DFT results

crystal & symmetry & case & method & remark & calculated electronic band gap [eV] \\
\hline
strontium gallium arsenide (SrGa$_{2}$As$_{2}$) & P2$_{1}$/c, no. 14 & -3% biaxial strain in the (001) plane, other dimensions held & HSE06@PBE & doubtful: the k-points may have missed a band edge, or a crossing of bands & 1.66 \\
B2 FeRh & Pm-3m & -1.5% biaxial strain in the (001) plane & PBE & - & 0.00 \\